Calculated properties

## gas-phase abstraction Co(Me-amd)2 + CH3 → Co(CH3NC(CH3)NCH2)(Me-amd) + CH4, Me-amd: N,N'-dimethylacetamidinate
ωB97M-V//ωB97X-D3(BJ) results
remark: this method missed its lab check on transition metals' reaction enthalpies; spin-contaminated
ΔH_rxn at 298 K: -85.5 kJ/mol
ΔG_r at 1 bar and 100 °C: -81.9 kJ/mol
ΔG_r at 1 bar and 200 °C: -80.6 kJ/mol
ΔG_r at 1 bar and 300 °C: -79.2 kJ/mol
ΔG_r at 1 bar and 400 °C: -77.6 kJ/mol

## wurtzite AlN in P63mc, O on N's site next to Y on Al's site, charge +1, atom: Y with 4 N at 2.14 to 2.87 Å and 1 O at 2.19 Å, part of the defect
DFT (r2SCAN) results
ground-state q_Bader(Y): 1.98 e

## formation of neutral [Fe(C3H2O4)(H2O)4] plus H2O and H⁺ from the [Fe(C3H3O4)(H2O)5]⁺ cation in water, ligand, in any protonation state: malonate
r2SCAN-D4/SMD//B3LYP-D4 with no outer waters and a literature proton hydration energy results
remark: the same calculation in ωB97M-V/SMD missed its lab check; the method's mean absolute error on like measurements is 4.0 log units
−log K_a at 25 °C: 1.8

## Ir(CH2CHCH2)3(a) → Ir(CH2CHCH2)2(CH2CHCH)(a) + H(a) on the Ir(100) facet
r2SCAN+rVV10//rev-vdW-DF2 results
remark: this method puts whole depositions too far uphill
reaction energy at infinite separation of the adsorbed species: -4.18 eV

## CH2 adsorbed on silicon-terminated PtSi(011) (lattice axes b < a < c) with a precoverage of 15.8 Si per nm², in-plane cell area 1.58 nm²
optB88-vdW//rev-vdW-DF2 results
remark: the same calculation in rev-vdW-DF2 missed its lab check on clean surfaces; an adsorbed state may be short-lived; the search may have missed a lower arrangement of the layer
weakening of adsorption relative to the clean surface (positive if weaker): -0.65 eV

## beta-Si3N4 in P63/m, hexagonal, aluminum–hydrogen complex (Al_Si–H_i), μ_tot(q = -1) = 1 μB, μ_tot(q = -2) = 0 μB
DD-r2SCAN results
remark: one charge is never the lowest (negative U); it has rearranged away from the named sites; the pair isn't bound at some charges; such values missed their lab check
vertical optical emission energy, conduction band to defect, charge -1 before capture: 1.36 eV
Franck-Condon photoionization energy for electron release from charge -2: 5.36 eV
E_em^vert (h⁺ capture, initial q = -2): 1.59 eV
vertical optical ionization energy, hole to the valence band, initial charge state -1: 5.59 eV

## the gas-phase reaction Ir(C5Me5)(cod) → Ir(cod) + C5Me5, cod: 1,5-cyclooctadiene
a collision-limit estimate on r2SCAN-D4//PBE0-D3(BJ) results
remark: not checked against measurements
upper bound on log10(k∞/s⁻¹) at 200 °C: -28.2
upper bound on log10(k∞/s⁻¹) at 300 °C: -19.6
upper bound on log10(k∞/s⁻¹) at 400 °C: -13.6

## amorphous Ga-Zn mixed oxide with a molar Ga-to-Zn ratio of 1:1, O atom (bonded to 2 Ga and 2 Zn; to 2 Ga and 1 Zn without the defect; 2.78 Å from the defect) at interstitial H (charge -1; as H on metal; nearest metals Zn at 1.7 Å, Zn at 1.8 Å, Ga at 3.0 Å, Ga at 3.1 Å and Ga at 3.1 Å)
DFT (r2SCAN) results
remark: such values missed their lab check; a learned potential made the glass; usually not the lowest form at this charge
¹⁷O quadrupolar coupling constant C_Q: 4.27 MHz
electric field gradient asymmetry parameter: 0.50

## a-InGaZnO (In:Ga:Zn = 10:1:1), O atom (bonded to 3 In at 2.01 to 2.11 Å), quenched, defect-free, sample ID 7
r2SCAN with semicore states results
remark: such values missed their lab check; a learned potential made the glass
¹⁷O quadrupolar coupling constant C_Q: -2.07 MHz

## ScBr3* → ScBr2* + Br* on Al/Sc-terminated Al3Sc(111) with 8.6 preadsorbed CH3 per nm², in-plane cell area 1.16 nm²
RPBE//rev-vdW-DF2 results
remark: the barrier may be too high, as the path starts above the reactants' lowest state; the saddle has no imaginary mode on a rigid slab
TS energy vs. gas-phase reactant: 1.90 eV

## outward diffusion of F at the Nb(110) surface, 1.6 F atoms/nm², from its most stable site up to 2.15 Å deep to that on the surface
RPBE + harmonic transition-state theory on rescaled rev-vdW-DF2 geometries and vibrations results
remark: not checked against measurements
log₁₀ rate constant (s⁻¹) at 200 °C: 10.2
log₁₀ rate constant (s⁻¹) at 300 °C: 10.6
log₁₀ rate constant (s⁻¹) at 400 °C: 10.9

## amorphous Ga2O3 (a-Ga2O3), Ga atom (neighbours O at 1.90, 1.92, 1.95 and 2.07 Å; H at 1.60 Å; nearest metal Ga at 2.95 Å; 1.6 Å from the defect) at interstitial H (charge -1; as H on metal; nearest metals Ga at 1.6 Å, Ga at 2.3 Å, Ga at 3.0 Å, Ga at 3.1 Å and Ga at 3.2 Å)
DFT (r2SCAN) results
remark: not checked against measurements; a learned potential made the glass; usually not the lowest form at this charge; without the cell's charged background, about 0.2 eV higher per unit of positive charge; with the core hole its sign may differ
initial-state Ga 1s binding energy relative to the average for gallium in the defect-free film: -0.33 eV
initial-state gallium 1s core-electron binding energy minus that of the same atom without the defect: -0.53 eV

## amorphous In2O3 (a-In2O3), In atom (bonded to 5 O; to 6 O without the defect; 2.25 Å from the defect) at an O vacancy (charge 0; the missing O was bonded to 4 In; nearest metals In at 1.7 Å, In at 2.2 Å, In at 2.3 Å, In at 2.6 Å and In at 3.8 Å)
HSE06 on r2SCAN geometries results
remark: such values missed their lab check, which had only other elements; a learned potential made the glass; it may ionize in a larger cell; includes a lasting rearrangement of the glass
nuclear quadrupole interaction constant C_Q(¹¹⁵In): -269 MHz

## H_i near a-SiO2 on β-Ga2O3(010), d = 3.4 Å from interface 1 into a-SiO2, bonding: 1 O (q = +1), 1 Si (q = -1)
HISS results
remark: one site in one model; one charge is only metastable; its depth differs with its charge; the same calculation in HSE06 missed its lab check
E(+1/0) − E_V(β-Ga2O3): 6.59 eV

## reconstructed a-SiO2 surface with F, one impact of a neutral 35 eV Ar atom, perpendicular incidence, target point 0.1 Å from the highest Si, line 0.89 Å from F lying 0.8 Å above the top and 0.10 Å from Si lying 0.4 Å below the top, substrate at 0 K, depth zero at the host's highest atom and negative above it
r2SCAN molecular dynamics results
remark: one trajectory, not a mean; a learned potential made the glass
depth z of the projectile 34.9 fs into the simulation: -0.85 Å
depth z of the projectile 51.2 fs into the simulation: -0.93 Å
depth z of the projectile 65.7 fs into the simulation: -1.21 Å
depth z of the projectile 80.3 fs into the simulation: -1.50 Å

## F⁻ attack on a Si(OSiH3)(OH)2-OSiH3 cluster representing SiO2 with Si–O bond rupture in aqueous medium, plus 4 explicit H2O, etchant conc. 1 M, proceeding associatively
ωB97M-V/C-PCM//B3LYP-D4 results
remark: this method missed its lab check
Gibbs free energy barrier at 25 °C (largest rise from the reactants or any preceding minimum): 55.1 kJ/mol
log10 of the reaction rate per bond in 1/s from the Eyring equation at 25 °C with 1 M etchant: 3.1

## hexagonal La2O3 in P-3m1, Ge on La's site next to a vacancy of La, charge -1, spin 1/2, about C1 symmetry, nucleus: O with 1 Ge at 1.76 Å and 3 La at 2.56 to 2.95 Å, 2.66 Å from the atom with the most spin
hybrid DFT (HSE06) results
remark: this charge is never the stable one
net p-electron spin within the atom's projector augmented-wave sphere: 0.072 electrons

## CH3OH* → CH3* + OH* on CO-precovered Rh(211) (9.4 CO/nm²), in-plane cell area 1.07 nm²
rev-vdW-DF2 results
remark: this method missed its lab check on clean surfaces' barriers; the layer rearranges into a higher form than its reference, and a lower one may exist
reverse reaction barrier with respect to separately adsorbed products: 1.58 eV

## Zr–O bond cleavage in Zr(OH)3-OZr(OH)3 (a cluster model of ZrO2) by HF2⁻ in aqueous solution, microsolvated by 6 extra waters, 1 mol/L etchant, metal binds the entering ligand first
LC-ωPBE-D3(BJ)/SMD//B3LYP-D4 results
remark: this method missed its lab check; includes the metal's uptake of water; the metal may hold too few waters; forms with a further bridge, which can be much lower, were left out
free energy of the pre-reaction complex with respect to the isolated reactants at 25 °C: -103.7 kJ/mol
G(TS1) − G(separated reactants) for Zr–F formation at 25 °C: -71.1 kJ/mol
ΔG(INT1) at 25 °C relative to separated reactants (scissile bond intact, incoming non-water ligand coordinated to the metal): -131.6 kJ/mol
ΔG(separated reactants → transition state 2) for forming the Zr–F bond at 25 °C: -99.3 kJ/mol
Gibbs free energy change at 25 °C from the separated reactants to the second intermediate, with the bond intact and a new non-water ligand on the metal center: -156.4 kJ/mol
Gibbs energy of the third transition state relative to the separated reactants (Zr-O forms and Zr-O breaks, 25 °C): -96.7 kJ/mol

## hydroxylated α-Al2O3(0001), with 15.3 bridging OH per nm², band of the bend of CH bonded to two C (the 5th highest in wavenumber of 9 such; 2 modes per cell) at the reacting site after the step O-H* + SiPh(OMe)3 → O-SiPh(OMe)2* + MeOH, 1.4 nm² cell
rev-vdW-DF2 results
remark: not checked against measurements; the product may have lower forms
per-cell infrared absorption intensity for light polarized normal to the surface: 0.7 km/mol

## a-InGaZnO (In:Ga:Zn = 1:3:6), O atom (bonded to 1 In, 1 Ga and 1 Zn; to 1 In, 2 Ga and 1 Zn without the defect; 3.49 Å from the defect) at an O vacancy (charge +2; the missing O was bonded to 2 Ga and 1 Zn; nearest metals Ga at 1.6 Å, Ga at 2.0 Å, Zn at 2.4 Å, Ga at 3.3 Å and Zn at 3.3 Å)
DFT (r2SCAN) results
remark: not checked against measurements; a learned potential made the glass; includes a lasting rearrangement of the glass; without the cell's charged background, about 0.2 eV higher per unit of positive charge; with the core hole its sign may differ
initial-state O 1s binding energy relative to the average for oxygen in the defect-free film: -0.25 eV
initial-state oxygen 1s core-electron binding energy minus that of the same atom without the defect: -0.07 eV

## amorphous In-Ga mixed oxide with a molar In-to-Ga ratio of 1:1, O atom (bonded to 1 In and 2 Ga; 3.38 Å from the defect) at an O vacancy with one H 2.1 Å away (charge -1; as H on metal; the missing O was bonded to 3 Ga; the metals nearest to the vacant site are Ga at 1.7 Å, In at 1.7 Å, Ga at 2.7 Å, Ga at 3.3 Å and Ga at 3.4 Å)
LAK on r2SCAN geometries results
remark: such values missed their lab check; a learned potential made the glass; metals trap two of the electrons, and in HSE06 such forms are almost never as stable as charge +1; includes a lasting rearrangement of the glass
¹⁷O quadrupolar coupling constant C_Q: 5.31 MHz

## monoclinic HfO2, indium–silicon complex (In_Hf–Si_Hf), charge 0, spin 1/2, about C1 symmetry, nucleus: Si with 5 O at 1.67 to 1.84 Å, part of the defect, 1.73 Å from the atom with the most spin
hybrid DFT (HSE06) results
remark: a lower, rearranged state exists; the isotropic part lacks core polarization
²⁹Si a_iso: 20.5 MHz
anisotropic ²⁹Si hyperfine constant b (A∥ = a + 2b): -0.47 MHz

## non-crystalline GeSe2, one N2 molecule, at one supercell's bottleneck, with a closest N–Se contact of 3.01 Å and its centre 2.02 Å from the nearest atom of the empty host
rev-vdW-DF2 on r2SCAN+rVV10 geometries results
remark: not checked against measurements; a learned potential made the glass
gas permeation barrier, taken as the maximum insertion energy along the easiest path through the glass with respect to the free gas: 0.70 eV
diffusion barrier (highest point on the lowest-barrier path through the glass, relative to the lowest-energy site): 0.83 eV

## reaction WO2Cl2(g) + 2 H2(g) + 2/3 NH3(g) → W(s) + 1/3 N2(g) + 2 HCl(g) + 2 H2O(g)
rev-vdW-DF2 results
remark: this method missed its lab check, putting depositions too far uphill
ZPE-uncorrected reaction energy (electronic energies only): 1.35 eV
Δ_rG at 200 °C, p_i = 1 bar for every gas: 1.00 eV
Δ_rG at 300 °C, p_i = 1 bar for every gas: 0.89 eV
Δ_rG at 400 °C, p_i = 1 bar for every gas: 0.79 eV

## tetragonal TiSrO3 in I4/mcm, tetragonal, ruthenium incorporated on the titanium sublattice, charge +1, spin 3/2, about C1 symmetry, nucleus: Sr with 12 O at 2.66 to 2.85 Å, 3.4 Å from the atom with the most spin, mean of 3 alike
r2SCAN on HSE06 geometries results
remark: some of the distortion may be the host's own; the isotropic part lacks core polarization
a_iso(⁸⁷Sr): -0.80 MHz
dipolar hyperfine coupling constant T of ⁸⁷Sr (A∥ = a_iso + 2T): -0.12 MHz

## adsorbate-free Mo(100), recoil ejection of Mo from the surface, PKA: outermost Mo, 9 Mo-Mo bonds to the surface, recoil energy 8.699 eV at polar angle 25° from the outward normal, random unblocked azimuth, 0.79 nm² cell, 0 K, single MD trajectory
r2SCAN molecular dynamics results
ΔPE at 14.05 fs: 1.19 eV
ΔPE at 30.96 fs: 2.46 eV
ΔPE at 46.84 fs: 3.34 eV
ΔPE at 67.02 fs: 4.13 eV
ΔPE at 88.89 fs: 4.73 eV
ΔPE at 115.78 fs: 5.24 eV

## near-interface Ga vacancy in a pseudomorphic In0.5Ga0.5As/InP(001) heterostructure, d = 5.2 Å from interface 1 into In0.5Ga0.5As, NN: 4 As
hybrid DFT (HSE06) results
remark: one site in one model; one charge is only metastable; the defect moves or rebonds away from this site; not converged with the cell's size; this method missed its lab check
thermodynamic charge-state transition energy (+3/+1) from the valence band top of In0.5Ga0.5As: -0.17 eV
energy from the +3/+1 defect transition level up to the In0.5Ga0.5As CBM: 0.69 eV
thermodynamic charge-state transition energy (+3/+1) from the valence band top of InP: 0.29 eV
energy from the +3/+1 defect transition level up to the InP CBM: 1.03 eV
thermodynamic charge-state transition energy (+2/+1) from the valence band top of In0.5Ga0.5As: -0.51 eV
energy from the +2/+1 defect transition level up to the In0.5Ga0.5As CBM: 1.02 eV

## bare Cu(111) slab, surface Cu atom (bonded to 9 Cu, and to Br of the adsorbate; 0.1 Å above the adsorbate-free surface's top heavy atom; one of 6 alike) beside reacted GaBr3 (split into BrGa (on Cu) and 2 × Br (on Cu)), adsorbate coverage of 1.14 per nm²
PBEsol ΔSCF on r2SCAN+rVV10 geometries results
remark: its lab check passed, but had no case like this; other products may be lower
E_B(Cu 2p3/2) (E_F = 0, calibrated to one experimental line): 932.60 eV
Cu 2p3/2 CLS relative to the substrate component: -0.21 eV

## amorphous In-Ga mixed oxide with a molar In-to-Ga ratio of 2:1, Ga atom (bonded to 5 O; 3.97 Å from the defect) at an O vacancy holding one H (charge +1; as H on metal; the missing O was bonded to 2 In and 2 Ga; nearest metals Ga at 1.8 Å, In at 2.2 Å, Ga at 2.3 Å, In at 2.4 Å and Ga at 3.4 Å)
LAK on r2SCAN geometries results
remark: such values missed their lab check; a learned potential made the glass; the structure isn't a minimum in HSE06
nuclear quadrupole coupling constant C_Q of ⁷¹Ga: 13.0 MHz

## rutile SnO2 in P42/mnm, Y on Sn's site, charge 0, spin 1/2, about Cs symmetry, nucleus: Sn with 6 O at 1.99 to 2.15 Å, 2.15 Å from the atom with the most spin
PBEsol on HSE06 geometries results
local spin population from Voronoi analysis: -0.005 electrons

## aqueous Zr-O scission with H3PO4 as the etching species (Zr(OH)3-OZr(OH)3 cluster for ZrO2), microsolvated by 2 extra waters, 1 mol/L etchant, metal binds the entering ligand first
ωB97M-V/C-PCM//B3LYP-D4 results
remark: this method missed its lab check; the change with temperature is unreliable; another path, with a much lower barrier, may be taken instead; the metal has fewer neighbors than in many solids, so may react far more easily than its film; the metal may hold too few waters; ωB97M-V's barriers on metals are below measured ones; forms with a further bridge, which can be much lower, were left out
log10 of the reaction rate per bond in 1/s from the Eyring equation at 80 °C with 1 M etchant: 2.3
log10 of the reaction rate per bond in 1/s from the Eyring equation at 160 °C with 1 M etchant: 4.3